Simulation summary

oxygen vacancy in amorphous gallium–zinc oxide (Ga:Zn atomic ratio 5:1), 174-atom supercell, sample 3 by HSE06 hybrid DFT (remark: a learned potential made the glass; not checked against measurements; corrected for the glass's own relaxation) -> percolation barrier for migration, referenced to the deepest site, charge +2 1.56 eV
vapor-phase conversion of RhCl(CO)2 into RhH(OH)Cl(CO)2 via H2O oxidative addition by CCSD(T)//ωB97X-D3(BJ) (remark: the same calculation in ωB97M-V missed its lab check on transition metals' reaction enthalpies) -> molar reaction enthalpy Δ_rH at T = 298 K 32.1 kJ mol⁻¹